According to HSE06, LiBa2RuO6 in R-3m has a maximum site-projected spin moment of 0.580 Bohr magnetons.